compound & case & method & molybdenum–oxygen bond length [Å] & shortest Mo–Mo bond length [Å] & maximum Mo–Mo bond length [Å] & surface–adsorbate Mo–N bond length [Å] \\
\hline
(110) surface of molybdenum with a 2×1 superstructure of oxygen in threefold hollows at half-monolayer coverage & surface Mo atom (bonded to O and 10 Mo, and to N of the adsorbate; 1.1 Å below the adsorbate-free surface's top heavy atom; one of 2 alike) beside intact adsorbed N2H4, coverage 0.89 per nm² & r²SCAN+rVV10 & 2.14 & 2.58 & 3.24 & 2.34 \\